Computed values

Calculations on NaCaBi (space group P4/nmm) with r²SCAN+rVV10 yield a volumetric mass density of 4.21 g cm⁻³, an energy above the lowest-energy combination of other phases of 124 meV/atom and a cohesive energy of 2.68 eV per atom.
Calculations on YCuTe2 (space group No. 10) with r²SCAN+rVV10 yield a volumetric mass density of 6.16 g cm⁻³, an energy above the lowest-energy combination of other phases of 22 meV/atom and a cohesive energy of 4.43 eV per atom.
Calculations on FeCo5 (space group No. 164) with revTPSS yield a volumetric mass density of 9.02 g cm⁻³ and a density of states at the Fermi energy of 1.07 per eV per atom.
Calculations on Ba7SrTa16O48 (space group No. 162) with r²SCANh yield a volumetric mass density of 7.04 g cm⁻³ and an energy above the lowest-energy combination of other phases of 21 meV/atom.
Calculations on Ti2P (space group No. 189) with DFT-r2SCAN yield a volumetric mass density of 4.77 g cm⁻³, an energy above the lowest-energy combination of other phases of 13 meV/atom, a cohesive energy of 5.40 eV per atom and a density of states at the Fermi energy of 0.90 per eV per atom. Experiment gives Ti2P (phase not stated) a density of 4.67 g/cm³ (X-ray).
With r²SCAN+U, we obtain for Sc2V4O9 (space group No. 15) a volumetric mass density of 4.54 g cm⁻³.
Calculations on Bi4SeS5 (space group No. 11) with r²SCAN+rVV10 yield a volumetric mass density of 6.98 g cm⁻³, an energy above the lowest-energy combination of other phases of 6 meV/atom and a cohesive energy of 3.27 eV per atom.
Calculations on Zr5BN4 (space group No. 12) with DFT-r2SCAN yield a volumetric mass density of 6.92 g cm⁻³, an energy above the lowest-energy combination of other phases of 32 meV/atom, a cohesive energy of 7.08 eV per atom and a density of states at the Fermi energy of 0.25 per eV per atom.
Calculations on Li2CuCo2O6 (space group C2/m) with r²SCAN+U yield a volumetric mass density of 4.89 g cm⁻³ and an energy above the lowest-energy combination of other phases of 78 meV/atom.
Calculations on Ca3CdTi8F40 (space group No. 8) with PBE0 yield a volumetric mass density of 2.80 g cm⁻³ and an energy above the lowest-energy combination of other phases of 25 meV/atom.
Calculations on platinum (space group No. 225) (non-spin-polarized) with DFT-r2SCAN yield a volumetric mass density of 21.18 g cm⁻³, a cohesive energy of 5.68 eV per atom and a density of states at the Fermi energy of 1.916 per eV per atom. In the lab, Pt (Fm-3m) shows a density of 21.45 g/cm³ (pure) and a cohesive energy of 5.85 eV per atom (298 K).
With r²SCAN+rVV10, we obtain for matlockite-type barium fluoride chloride a volumetric mass density of 4.63 g cm⁻³, an energy above the lowest-energy combination of other phases of -59 meV/atom and a cohesive energy of 5.18 eV per atom. In experiments on it, the density is 4.51 g/cm³ (tetragonal, 291 K).
Calculations on BaPd5Si2 (space group No. 71) with DFT-r2SCAN yield a volumetric mass density of 8.35 g cm⁻³, an energy above the lowest-energy combination of other phases of 4 meV/atom, a cohesive energy of 4.69 eV per atom and a density of states at the Fermi energy of 0.42 per eV per atom.
With DFT-r2SCAN, we obtain for chalcopyrite lithium indium ditelluride (space group No. 122) a volumetric mass density of 4.63 g cm⁻³, an energy above the lowest-energy combination of other phases of -41 meV/atom and a cohesive energy of 2.91 eV per atom. When LiInTe2 (I-42d) is measured, the density is 4.87 g/cm³ (tetragonal).
With DFT-r2SCAN, we obtain for Zr4AlC2 (space group Cmcm) a volumetric mass density of 5.89 g cm⁻³, an energy above the lowest-energy combination of other phases of 62 meV/atom, a cohesive energy of 6.67 eV per atom and a density of states at the Fermi energy of 0.45 per eV per atom.
With DFT-r2SCAN, we obtain for ScCu2Zn9 (space group No. 141) a volumetric mass density of 7.34 g cm⁻³, an energy above the lowest-energy combination of other phases of 3 meV/atom, a cohesive energy of 2.29 eV per atom and a density of states at the Fermi energy of 0.24 per eV per atom.